DFT results

crystal  space group  functional  formation enthalpy [eV atom⁻¹]  expt.
SrTl  Pm-3m  DFT-LDA  -0.5  -
L12 LaTl3  Pm-3m  r2SCAN meta-GGA  -0.4  formation enthalpy -181 kJ/mol (AuCu3 type, 298 K, calorimetry)
ThMg2C2  P-3m1  HSE06+D3  -0.1  -
In7Ta4F24  P-1  r2SCAN meta-GGA  -2.8  -